Simulation summary

Q: What does transition-state theory on HSE06-D3(BJ)//r2SCAN+rVV10 give for MoO2Cl2 adsorbed on a full inhibitor layer of 2,2,6,6-tetramethyl-3,5-heptanedione (enol) (bound by Hthd + OH* → C11H19O2* + H2O; 1.4 per nm²) on non-crystalline SiO2 with 4.1 surface OH groups per square nanometer (1.45 nm² supercell, gas pressure 10 Pa) (remark: not checked against measurements; one patch of a glass that a learned potential made; the reference layer relaxed to a lower form; the slab has a lower form; with estimated vibrations)?
A: The log10(θ) at adsorption-desorption equilibrium for the intact molecule, 400 °C, reactions ignored is -8.1.

Task: estimate the transition-state theory on optB88-vdW//r2SCAN+rVV10 result for (cyclopentadienyl)tris(dimethylamido)hafnium adsorbed on a full inhibitor layer of 3-hexyne (bound by hexyne → C6H9* + ½ H2; 2.7 per nm²) on clean Cu(111) (1.48 nm² supercell, gas pressure 10 Pa) (remark: not checked against measurements; the inhibitors move aside, over an unknown barrier; with estimated vibrations).
Answer: log10(θ) at adsorption-desorption equilibrium for the intact molecule, 250 °C, reactions ignored -5.7

Task: estimate the transition-state theory on rev-vdW-DF2//r2SCAN+rVV10 result for tricarbonyl(trimethylenemethane)ruthenium adsorbed on a full inhibitor layer of butanethiol (bound by BuSH + OH* → C4H9S* + H2O; 3.3 per nm²) on non-crystalline HfO2 with 6.7 surface OH groups per square nanometer (1.19 nm² supercell, gas pressure 10 Pa) (remark: not checked against measurements; one patch of a glass that a learned potential made; with estimated vibrations).
Answer: log10(θ) at adsorption-desorption equilibrium for the intact molecule, 250 °C, reactions ignored -9.2

Task: estimate the transition-state theory on optB88-vdW//r2SCAN+rVV10 result for (dimethylamino)dimethyl(3,3,3-trifluoropropyl)silane adsorbed on clean W(110) (1.13 nm² supercell, gas pressure 10 Pa) (remark: not checked against measurements).
Answer: log10(θ) at adsorption-desorption equilibrium for the intact molecule, 250 °C, reactions ignored -3.7

Task: estimate the transition-state theory on rev-vdW-DF2//r2SCAN+rVV10 result for bis(cyclopentadienyl)ruthenium adsorbed on clean NiAl(110) (0.92 nm² supercell, gas pressure 10 Pa) (remark: not checked against measurements).
Answer: log10(θ) at adsorption-desorption equilibrium for the intact molecule, 250 °C, reactions ignored -7.2

Q: What does transition-state theory on HSE06-D3(BJ)//r2SCAN+rVV10 give for (cyclopentadienyl)tris(dimethylamido)hafnium adsorbed on Cu2O(100) with 5.6 bridging OH per nm² (a model of copper's native oxide) (1.43 nm² cell, gas at 10 Pa) (remark: not checked against measurements)?
A: The log10(θ) at adsorption-desorption equilibrium for the intact molecule, 250 °C, reactions ignored is -3.5.

Q: What does transition-state theory on r2SCAN+rVV10 give for RuO4 adsorbed on clean Ru(0001) (1.01 nm² supercell, gas pressure 10 Pa) (remark: a lower, reacted state exists)?
A: The log10(θ) at adsorption-desorption equilibrium for the intact molecule, 250 °C, reactions ignored is 0.0.

Task: estimate the transition-state theory on ωB97M-V//r2SCAN+rVV10 result for Mo(CO)6 adsorbed on a full inhibitor layer of benzotriazole (bound by benzotriazole + OH* → C6H4N3* + H2O; 3.6 per nm²) on non-crystalline Al2O3 with 7.2 surface OH groups per square nanometer (1.11 nm² supercell, gas pressure 10 Pa) (remark: not checked against measurements; one patch of a glass that a learned potential made; the slab has a lower form; with estimated vibrations).
Answer: log10(θ) at adsorption-desorption equilibrium for the intact molecule, 250 °C, reactions ignored -6.9

Task: estimate the transition-state theory on rev-vdW-DF2//r2SCAN+rVV10 result for MoCl5 adsorbed on a full inhibitor layer of tris(dimethylamino)(methyl)silane (bound by SiMe(NMe2)3 → SiC5H15N2* + C2H6N*; 1.3 per nm²), less one molecule per cell, on clean Mo(110) (1.54 nm² supercell, gas pressure 10 Pa) (remark: not checked against measurements; its electronic state is in doubt; with estimated vibrations).
Answer: log10(θ) at adsorption-desorption equilibrium for the intact molecule, 400 °C, reactions ignored 0.0

Q: What does transition-state theory on HSE06-D3(BJ)//r2SCAN+rVV10 give for BCl3 adsorbed on amorphous Si3N4, surface groups: 4.3 NH2/nm² + 4.3 NH/nm² (1.16 nm² supercell, gas pressure 10 Pa) (remark: not checked against measurements; includes a surface proton's move; one patch of a glass that a learned potential made; the slab has a lower form)?
A: The log10(θ) at adsorption-desorption equilibrium for the intact molecule, 250 °C, reactions ignored is 0.0.

Task: estimate the transition-state theory on r2SCAN+rVV10 result for HfI4 adsorbed on amorphous WO3 with 4.1 OH per nm² (a model of tungsten's native oxide) (1.46 nm² cell, gas at 10 Pa) (remark: not checked against measurements; one patch of a glass that a learned potential made).
Answer: log10(θ) at adsorption-desorption equilibrium for the intact molecule, 250 °C, reactions ignored -2.6

Task: estimate the transition-state theory on optB88-vdW//r2SCAN+rVV10 result for HfCl4 adsorbed on a full inhibitor layer of butanal (bound by butanal + H* → C4H9O*; 3.0 per nm²) on hydroxylated monoclinic ZrO2(-111), with 4.5 bridging OH per nm² (1.33 nm² cell, gas at 10 Pa) (remark: not checked against measurements; with estimated vibrations).
Answer: log10(θ) at adsorption-desorption equilibrium for the intact molecule, 250 °C, reactions ignored -0.6

Q: What does transition-state theory on optB88-vdW//r2SCAN+rVV10 give for tricarbonyl(trimethylenemethane)ruthenium adsorbed on a full inhibitor layer of acetic acid (bound by AcOH → C2H3O2* + H*; 3.2 per nm²) on bare C54-TiSi2(001) (1.57 nm² cell, gas at 10 Pa) (remark: not checked against measurements; the slab has a lower form; with estimated vibrations)?
A: The log10(θ) at adsorption-desorption equilibrium for the intact molecule, 250 °C, reactions ignored is -7.8.

Task: estimate the transition-state theory on HSE06-D3(BJ)//r2SCAN+rVV10 result for MoO2Cl2 adsorbed on a full inhibitor layer of aniline (bound by aniline + OH* → C6H6N* + H2O; 2.7 per nm²) on amorphous TiO2 with 4.1 OH per nm² (1.46 nm² cell, gas at 10 Pa) (remark: not checked against measurements; one patch of a glass that a learned potential made; with estimated vibrations).
Answer: log10(θ) at adsorption-desorption equilibrium for the intact molecule, 400 °C, reactions ignored -1.6

Q: What does transition-state theory on HSE06-D3(BJ)//r2SCAN+rVV10 give for SiH3Cl adsorbed on Ge(100)-(2×1), with one H on each dimer atom (1.28 nm² cell, gas at 10 Pa) (remark: not checked against measurements)?
A: The log10(θ) at adsorption-desorption equilibrium for the intact molecule, 250 °C, reactions ignored is -7.9.